Computed values

Q: What does r²SCAN give for NbMnCo2 [Fm-3m]?
A: The formation energy is -0.23 eV per atom.

Q: What does r²SCAN give for alpha-dirhodium trioxide?
A: The formation energy is -0.89 eV per atom.
In experiments on Rh2O3 (phase not stated), the formation enthalpy is -383 kJ/mol (298 K).

Task: estimate the r²SCAN result for tetragonal Cu<sub>4</sub>O<sub>3</sub> [I4<sub>1</sub>/amd].
Answer: formation energy -0.65 eV per atom

Task: estimate the r2SCAN+rVV10 result for orthorhombic Cu<sub>2</sub>MoO<sub>4</sub> [Fddd].
Answer: formation energy -1.36 eV per atom

Q: What does r2SCANh give for rhombohedral OSrY<sub>2</sub> [R-3m]?
A: The formation energy is -1.33 eV per atom.

Q: What does r2SCAN+rVV10 give for monoclinic GeNa<sub>2</sub>S<sub>3</sub> [P2<sub>1</sub>/c]?
A: The formation energy is -1.00 eV per atom.

Q: What does r2SCAN+rVV10 give for monoclinic SO<sub>3</sub> (sulfur(VI) oxide) [P2<sub>1</sub>/c]?
A: The formation energy is -1.16 eV per atom.
In experiments on SO3 (P21/c), the formation enthalpy is -454.51 kJ/mol (beta).

Q: What does HSEsol give for tetragonal As<sub>16</sub>GeMg<sub>8</sub>Sn<sub>7</sub> [I-4]?
A: The formation energy is -0.37 eV per atom.

Q: What does r²SCAN give for monoclinic P<sub>2</sub>Se<sub>6</sub>Sr<sub>2</sub> [P2<sub>1</sub>/c]?
A: The formation energy is -1.14 eV per atom.

Q: What does r²SCAN give for orthorhombic IrNbSi [Pnma]?
A: The formation energy is -0.93 eV per atom.

Q: What does r²SCAN give for HoNbB4 [Pbam]?
A: The formation energy is -0.70 eV per atom.

Q: What does r²SCAN give for Zr12V12C17 [C2/m] (no spin)?
A: The formation energy is -0.78 eV per atom.

Q: What does r²SCAN give for monoclinic Ge<sub>4</sub>Ni<sub>7</sub>Y<sub>3</sub> [C2/m]?
A: The formation energy is -0.60 eV per atom.

Task: estimate the r²SCAN result for CsGaS2-mC16 [C2/c].
Answer: formation energy -1.25 eV per atom

Q: What does r2SCAN+U give for MnH2P2O7 [C2/c]?
A: The formation energy is -2.12 eV per atom.

Q: What does r²SCAN give for NbGe [P213]?
A: The formation energy is -0.39 eV per atom.